monoclinic HfO2(010) between TiN(001) electrodes, Ti vacancy (in the electrode's outer plane; nearest its centre are N at 2.1 Å, N at 2.2 Å and N at 2.2 Å) in a stack
functional: PBEsol on r2SCAN geometries
remark: atoms' shifts narrowly missed their lab check; one small model of the interface; the stack has a lower, rebuilt form
initial-state Ti 2p binding-energy shift caused by the defect (mean over 2 atoms 3.1 Å from the defect's centre): 0.01 eV
initial-state Hf 4f binding-energy shift caused by the defect (one atom 3.3 Å from the defect's centre): -0.18 eV
initial-state O 1s binding-energy shift caused by the defect (one atom 3.4 Å from the defect's centre, the lower in value of 2 sorts there): -0.16 eV
initial-state O 1s binding-energy shift caused by the defect (one atom 3.4 Å from the defect's centre, the higher in value of 2 sorts there): 0.04 eV

junction of amorphous HfO₂ and amorphous SiO₂ between TiN(001) slabs with its oxygen content raised by 1.7 atoms per square nanometer, N on O's site (2.0 Å into the amorphous HfO2 from the electrode's outer plane; nearest its centre are N at 0.0 Å, Ti at 1.9 Å and Hf at 2.0 Å) in a stack
functional: PBEsol on r2SCAN geometries
remark: atoms' shifts narrowly missed their lab check; one small model of the interface
initial-state Ti 2p binding-energy shift caused by the defect (one atom 1.9 Å from the defect's centre): -0.13 eV
initial-state Hf 4f binding-energy shift caused by the defect (one atom 2.0 Å from the defect's centre): -0.38 eV
initial-state Hf 4f binding-energy shift caused by the defect (one atom 2.1 Å from the defect's centre): -0.23 eV
initial-state O 1s binding-energy shift caused by the defect (one atom 2.8 Å from the defect's centre, the lower in value of 2 sorts there): -0.12 eV
initial-state O 1s binding-energy shift caused by the defect (one atom 2.8 Å from the defect's centre, the higher in value of 2 sorts there): -0.06 eV
initial-state N 1s binding-energy shift caused by the defect (one atom 2.8 Å from the defect's centre): -0.11 eV

orthorhombic Hf0.5Zr0.5O2 between TiN(111) electrodes with 5.6 more O per nm², C on O's site (1.4 Å outside the electrode's outer plane that the polarization points towards; nearest its centre are C at 0.0 Å, Ti at 2.1 Å and Hf at 2.1 Å) in a stack
functional: PBEsol on r2SCAN geometries
remark: atoms' shifts narrowly missed their lab check; one small model of the interface; the oxide has a head-to-head domain wall
initial-state Ti 2p binding-energy shift caused by the defect (one atom 2.1 Å from the defect's centre): -0.28 eV
initial-state Hf 4f binding-energy shift caused by the defect (one atom 2.1 Å from the defect's centre): -0.76 eV
initial-state Ti 2p binding-energy shift caused by the defect (mean over 2 atoms 2.2 Å from the defect's centre): -0.03 eV
initial-state Hf 4f binding-energy shift caused by the defect (one atom 2.2 Å from the defect's centre): -0.53 eV
initial-state O 1s binding-energy shift caused by the defect (one atom 2.9 Å from the defect's centre, the lower in value of 2 sorts there): -0.20 eV
initial-state O 1s binding-energy shift caused by the defect (one atom 2.9 Å from the defect's centre, the higher in value of 2 sorts there): -0.13 eV

amorphous Al2O3 between TiN(001) electrodes with 5.2 more O per nm², H on O's site (1.8 Å into the amorphous Al2O3 from the electrode's outer plane; nearest its centre are H at 0.0 Å, Al at 1.7 Å and Ti at 2.0 Å) in a stack
functional: PBEsol on r2SCAN geometries
remark: atoms' shifts narrowly missed their lab check; one small model of the interface; the stack has a lower, rebuilt form
initial-state Ti 2p binding-energy shift caused by the defect (one atom 3.4 Å from the defect's centre): -0.02 eV
initial-state Ti 2p binding-energy shift caused by the defect (one atom 3.5 Å from the defect's centre): 0.12 eV